the Al_Ru substitution at the CSL Σ7 (321)[-111] symmetric tilt boundary in RuAl (CsCl structure) (one antisite atom per 1.00 nm²) was studied in RPBE (remark: not checked against measurements), where its segregation energy at the most stable site, relative to a substitutional site in bulk RuAl (negative = favorable segregation) equals -0.45 eV.